At the DFT-r2SCAN level, SrP (space group Immm) shows a lowest Γ-point phonon frequency excluding acoustic modes (imaginary reported as negative) of 116.2 cm^-1.
According to DFT-HSE06, SrMgC2O6 (space group R-3) has a calculated lowest direct bandgap of 7.296 eV.
At the DFT-HSE06 level, rhombohedral Al$_3$B$_2$P$_3$As$_2$ (space group R3m) (ε$_{biax}$ = +0.75% in the (0001) plane) shows a calculated band gap of 1.2 eV.
According to PET-OMat-S (machine-learned potential), orthorhombic NiPtMoW (space group Pmmm) has a lowest Γ-point phonon frequency excluding acoustic modes (imaginary reported as negative) of 96.01 cm^-1.
According to MACE-MPA-0 (machine-learned potential), monoclinic Hf$_2$GePtS$_8$ (space group C2/m) (remark: without LO-TO splitting) has a highest phonon wavenumber at q = 0 (without LO–TO splitting) of 325 cm^-1.
At the DFT-r2SCAN level, tetragonal Co$_6$Ti$_4$ScLu (space group I4/mmm) (remark: without LO-TO splitting) shows a highest phonon wavenumber at q = 0 (without LO–TO splitting) of 321 cm^-1.
At the DFT-PBEsol level, cubic NiRhW$_6$ (space group Pm$\bar{3}$) shows a V/N of 15 Å3/atom.
At the PET-OMat-S (machine-learned potential) level, tetragonal InNbHf$_2$C (space group P4/mmm) shows an arithmetic mean of the Voigt and Reuss shear moduli of 52.81 GPa, a Hill-averaged Young's modulus of 141.4 GPa, a C$_{11}$ of 229.9 GPa, a C$_{12}$ of 88.62 GPa, a C$_{13}$ of 101.1 GPa and a C$_{33}$ of 285.2 GPa.